| formula | symmetry | case | functional | remark | result |
|---|---|---|---|---|---|
| Si-I | - | lithium-vacancy pair (Li_i–V_Si), spin magnetic moments of 2 and 1 μB in charge states -1 and -2, respectively | r²SCAN + one-dimensional multiphonon theory with HSE06 coupling | the spin is unsure; one charge would lose its carrier to a band; such values missed their lab check badly, and real capture can be far faster | direct multiphonon capture cross-section at 300 K (electron capture at charge -1) 4.8e-18 cm² |
| wurtzite GaN | P63mc | Rh on Ga's site, net spin 1 μB at charge +1 and 2 μB at charge 0 | HISS + one-dimensional multiphonon theory with HSE06 coupling | from an extrapolated curve; other routes probably dominate; such values missed their lab check badly, and real capture can be far faster | direct multiphonon capture cross-section at 300 K (electron capture at charge +1) 3.7e-23 cm² |
| monoclinic HfO2 | P21/c | Ta on Hf's site, net spin 0 μB at charge +1 and 1 μB at charge 0 | HSE06 + one-dimensional multiphonon theory | from an extrapolated curve; near or past the s-wave limit, so it only shows fast capture; such values missed their lab check badly, and real capture can be far faster | direct multiphonon capture cross-section at 300 K (electron capture at charge +1) 1.3e-13 cm²; direct multiphonon capture cross-section at 150 K (electron capture at charge +1) 2.4e-13 cm²; direct multiphonon capture cross-section at 450 K (electron capture at charge +1) 9.4e-14 cm²; direct multiphonon capture coefficient at 300 K (electron capture at charge +1) 1.2e-06 cm³/s; activation energy of the capture cross-section near 300 K (electron capture at charge +1) -0.02 eV |
| beta-Si3N4 | P63/m | substitutional gold impurity at the silicon site, spin state with total moment 0 μB for defect charge -1 and 1 μB for defect charge -2, metastable form of the defect at charge -1 | DD-r²SCAN + one-dimensional multiphonon theory with HSE06 coupling | a lower electronic state was found; from an extrapolated curve; other routes probably dominate; such values missed their lab check badly, and real capture can be far faster | direct multiphonon capture cross-section at 300 K (hole capture at charge -2) 3.8e-22 cm² |
| 4H-SiC | P63mc | silicon divacancy (V_Si–V_Si), kk configuration on Si sites, total magnetic moment 2 μ_B for q = 0 and 3 μ_B for q = -1 | HSE06 + one-dimensional multiphonon theory | the same atoms are lower as another defect; the spin is unsure; may be a broken-symmetry spin state; from an extrapolated curve; other routes probably dominate; such values missed their lab check badly, and real capture can be far faster | direct multiphonon capture cross-section at 300 K (hole capture at charge -1) 4.9e-21 cm²; direct multiphonon capture cross-section at 150 K (hole capture at charge -1) 4.8e-21 cm²; direct multiphonon capture cross-section at 450 K (hole capture at charge -1) 1e-20 cm²; direct multiphonon capture coefficient at 300 K (hole capture at charge -1) 4.5e-14 cm³/s; activation energy of the capture cross-section near 300 K (hole capture at charge -1) 0.03 eV |
| InGaZnO4 | P2/m | vacancy-gallium pair (V_O–Ga_Zn), ordered cation arrangement, at the O site with 2 Ga and 2 Zn nearest neighbours, mean distance 1.99 Å, net magnetization 1 μB in charge state +2 and 0 μB in charge state +1, metastable structure in charge state +2 | DD-r²SCAN + one-dimensional multiphonon theory with HSE06 coupling | one charge is never the lowest (negative U); the pair isn't bound at some charges; near or past the s-wave limit, so it only shows fast capture; such values missed their lab check badly, and real capture can be far faster | direct multiphonon capture cross-section at 300 K (electron capture at charge +2) 3.7e-13 cm² |